According to detailed balance with unit sticking on r²SCAN+rVV10//rev-vdW-DF2, Al(CH3CH(CH2)CH3)3 adsorbed on Al/Cu-terminated θ-CuAl2(101) (remark: the same calculation in rev-vdW-DF2 missed its lab check on binding energies; some starts fell apart, so it may be short-lived) has a lg(k_des/s⁻¹) at T = 200 °C of 6.1, a lg(k_des/s⁻¹) at T = 300 °C of 8.1 and a lg(k_des/s⁻¹) at T = 400 °C of 9.5.
At the detailed balance with unit sticking on optB88-vdW//rev-vdW-DF2 level, CH3Br adsorbed on Al-terminated D023-ZrAl3(110) (remark: the same calculation in rev-vdW-DF2 missed its lab check on binding energies) shows a lg(k_des/s⁻¹) at T = 200 °C of 10.3, a lg(k_des/s⁻¹) at T = 300 °C of 11.0 and a lg(k_des/s⁻¹) at T = 400 °C of 11.4.